Simulation summary

Al₂Ge₂O₇ (space group C2/m, No. 12)
functional: HSE06
calculated lowest direct bandgap: 5.75 eV
bandgap calculated with spin–orbit coupling (SOC): 5.70 eV

Ti2ON2 (space group P1)
functional: r2SCAN shifted to the HSE06 gap
n(589 nm) at 38° from c: 3.30
n(589 nm) at 52° from c: 3.38
refractive index for 589 nm light polarised at an angle of 28° to the b-axis: 3.42

C14 Ti₂Ni₃Si
functional: r2SCAN
local magnetic moment on Ti: 0.57 μ_B
local magnetic moment on Ni: 0.07 μ_B

Sc4Ag3Ga (space group R-3m)
functional: r2SCAN
colour parameter L*: 71
CIELAB a* (+ red, − green): 2
CIELAB b* (+ yellow, − blue): -2
CIELAB chroma: 2

CoInAl₄ (space group Pmma, No. 51)
functional: r2SCAN
second-order elastic constant C11: 184 GPa
second-order elastic constant C12: 61.8 GPa
second-order elastic constant C13: 48.7 GPa
second-order elastic constant C22: 150 GPa
second-order elastic constant C23: 77.5 GPa
second-order elastic constant C33: 165 GPa

NaZr₂(AsO₄)₃ (space group R-3c, No. 167)
functional: r2SCAN
VB1–VB2 splitting: 0.00 eV

La2Mg3Ni2Zn (space group Cm)
functional: r2SCAN
(ρλ)_max (worst transport axis): 34.4 ×10⁻¹⁶ Ω m²

Ir₂PdSn₄ (space group R-3m, No. 166)
functional: r2SCAN
unscreened plasma frequency: 5.44 eV
Fermi-surface rms average of v_F: 7.68 ×10⁵ m/s
λ × ρ_0: 13.5 ×10⁻¹⁶ Ω m²
minimum plasma energy ħω_p: 3.05 eV
largest intraband plasma frequency: 6.31 eV
resistivity × MFP along the best axis: 10.2 ×10⁻¹⁶ Ω m²

Ba3Zn2Al2 (space group Pbcm)
functional: r2SCAN
avg. Bader vol. (Ba): 31.7 Å³
avg. Bader vol. (Zn): 28.0 Å³
avg. Bader vol. (Al): 33.7 Å³

Sm₂O₂(CN₂) (space group P-3m1, No. 164)
functional: HSE06
remark: 4f levels left out
calculated lowest direct bandgap: 5.05 eV

KCaPS4 (space group P21/m)
functional: r2SCAN+rVV10 shifted to the HSE06 gap
long-wavelength index of refraction: 2.07
high-frequency dielectric constant: 4.29
real refractive index (589 nm): 2.14
static electronic birefringence: 0.053
Δn(589 nm): 0.063
Abbe number V_d: 23

ZrSeS (space group P21/m)
functional: r2SCAN+rVV10
electric field gradient V_zz at S: -0.41 ×10²¹ V/m²
electric field gradient asymmetry η at the sulfur nucleus: 0.58
S quadrupolar coupling magnitude: 0.690 MHz
highest-frequency S NQR line: 0.364 MHz